We ran HSE on BaGa$_2$Ni (R-3m) (remark: doubtful: it includes the strain energy of another functional's geometry) and found that its formation energy is -0.40 eV atom⁻¹. We ran GGA-PBEsol on NSc$_2$TiZn (P4/mmm) and found that its formation energy is -1.01 eV atom⁻¹.